First-principles data

Within DFT-PBEsol, neutral Zn(i) in cadmium zinc oxide (CdZn3O4) (P3m1, No. 156) (supercell size: 32 atoms) is found to have a largest shift of a host atom of 1.252 Å. Neutral v(N) (site 5 of 6) in InAlBN3 (Cm, No. 8) (supercell size: 36 atoms) was studied in DFT-PBEsol, where its largest shift of a host atom equals 0.211 Å. Neutral Li(i) in alpha-quartz silicon(IV) oxide (P3_121, No. 152) (supercell size: 27 atoms) was studied in DFT-PBE, where its largest shift of a host atom equals 0.150 Å. Neutral O(i) in platinum palladium silicide (PtPdSi) (I-4m2, No. 119) (+3% biaxial strain in the (001) plane, 24-atom supercell) was studied in DFT-PBEsol, where its largest shift of a host atom equals 0.244 Å. Neutral Ga(i) in InGa3Te2Se2 (P3m1, No. 156) (supercell size: 32 atoms) was studied in PBE+D3(BJ), where its largest shift of a host atom equals 0.251 Å. Within DFT-PBE, a neutral O interstitial in LaGaSc2O6 (R3) (40-atom cell) is found to have a largest shift of a host atom of 0.795 Å. Neutral Li(i) in Al3PAs2 (C222, No. 21) (supercell size: 24 atoms) was studied in DFT-PBE, where its largest shift of a host atom equals 0.066 Å. Within DFT-PBEsol, a neutral In interstitial in In3GaN4 (R3m) (32-atom cell) is found to have a largest shift of a host atom of 2.627 Å. Neutral He(i) in Ga5N2As3 (Cm, No. 8) (supercell size: 30 atoms) was studied in DFT-r2SCAN, where its largest shift of a host atom equals 0.122 Å. Neutral Ge(i) in beta-trigermanium tetranitride (P6_3/m, No. 176) (supercell size: 28 atoms) was studied in DFT-PBEsol, where its largest shift of a host atom equals 0.062 Å. Within DFT-PBE, neutral P(i) in gallium aluminum phosphide (Ga4AlP5) (Cm, No. 8) (supercell size: 30 atoms) is found to have a largest shift of a host atom of 1.099 Å. Within DFT-PBEsol, a neutral O interstitial in orthorhombic PtSi (Pnma) (32-atom cell) is found to have a largest shift of a host atom of 0.756 Å.